First-principles data

[MACE-MPA-0 (machine-learned potential)] anatase-type ZrO2 [I41/amd]: energy relative to the C2/m structure = -29.81 meV/atom